Within LDA, InIr₂O₇Y (Imma) (remark: doubtful: it includes the strain energy of another functional's geometry) is found to have a formation enthalpy of -2.00 eV per atom.

C₃Nb₅TaTe₆ (Cm) (in the TaNb₅C₃Se₆ lattice) was studied in rev-vdW-DF2, where its density of states N(E) averaged over approximately EF ± 0.4 eV equals 0.325 states/eV per atom.